Simulation summary

CoLiO₄P (Pnma), element: Li by HSE06 → mean Li–host binding energy 4.41 eV, mean deinsertion voltage from the starting composition to the Li-free host 4.41 V, relative volume increase over the lattice with all lithium extracted 4.6 %, energy of the fully Li-extracted structure relative to competing phases 69 meV per atom, computed electronic band gap of the fully Li-deintercalated structure 3.01 eV
GaSbSi₂ (Pmm2) by r2SCAN+rVV10 → ΔEf 0.03 eV per atom